Computed values

1. NbPd2 (space group Immm, #71), uniaxial [100] strain of +2%: r2SCAN near-Fermi-level density of states (DOS, window half-width ≈ 0.2 eV) 0.594 states/eV per atom, average Fermi velocity 5.329 10⁵ m/s, strain-induced change in total energy 2.950 meV/atom, σ_uniaxial (tensile > 0) 2.704 GPa
2. LaYNi2Ge4 (space group Amm2): BLYP near-Fermi-level density of states (DOS, window half-width ≈ 0.2 eV) 0.450 states/eV per atom
3. HfWSi (space group P-62m, #189): WC near-Fermi-level density of states (DOS, window half-width ≈ 0.2 eV) 0.952 states/eV per atom
4. HfTa2C (space group Cmmm, #65): LDA near-Fermi-level density of states (DOS, window half-width ≈ 0.2 eV) 0.497 states/eV per atom, average Fermi velocity 4.110 10⁵ m/s
5. ZrCoGe (space group P6_3/mmc, #194): r2SCAN near-Fermi-level density of states (DOS, window half-width ≈ 0.2 eV) 0.806 states/eV per atom
6. Ta4HfW5 (space group P4/mmm, #123): WC near-Fermi-level density of states (DOS, window half-width ≈ 0.2 eV) 0.895 states/eV per atom
7. 4H hexagonal silver: BEEF-vdW near-Fermi-level density of states (DOS, window half-width ≈ 0.2 eV) 0.283 states/eV per atom, average Fermi velocity 13.92 10⁵ m/s
8. Tl2Cu2SnSe4 (space group C2/m, #12): r2SCAN near-Fermi-level density of states (DOS, window half-width ≈ 0.2 eV) 0.241 states/eV per atom
9. Cu3Au-type Pt3Sn, +1.8% [110]/[001] shear strain: mBEEF near-Fermi-level density of states (DOS, window half-width ≈ 0.2 eV) 0.297 states/eV per atom, average Fermi velocity 3.262 10⁵ m/s, strain-induced change in total energy 1.129 meV/atom, shearing stress 1.352 GPa
10. HgZr2Mo (space group P4/mmm, #123), in the MgZr2Mo lattice: AM05 near-Fermi-level density of states (DOS, window half-width ≈ 0.2 eV) 0.844 states/eV per atom, average Fermi velocity 3.595 10⁵ m/s
11. Ga4AsTe3 (space group Cmmm): HSE06 near-Fermi-level density of states (DOS, window half-width ≈ 0.2 eV) 0.245 states/eV per atom
12. Sr4Sn3Si (space group Pmm2, #25): r2SCAN near-Fermi-level density of states (DOS, window half-width ≈ 0.2 eV) 0.354 states/eV per atom
13. Pd2Al (space group P63/mmc): SCAN near-Fermi-level density of states (DOS, window half-width ≈ 0.2 eV) 0.270 states/eV per atom
14. La6InGe2 (space group P-62m), on the lattice of La6InSn2: LDA near-Fermi-level density of states (DOS, window half-width ≈ 0.2 eV) 1.279 states/eV per atom
15. L1₁-ordered PtCu, uniaxial [11-20] strain of -1%: r2SCAN near-Fermi-level density of states (DOS, window half-width ≈ 0.2 eV) 0.386 states/eV per atom, average Fermi velocity 8.125 10⁵ m/s, strain-induced change in total energy 1.289 meV/atom, σ_uniaxial (tensile > 0) -2.838 GPa
16. In5N3PAs (space group R3m): LDA (remark: doubtful) near-Fermi-level density of states (DOS, window half-width ≈ 0.2 eV) 0.092 states/eV per atom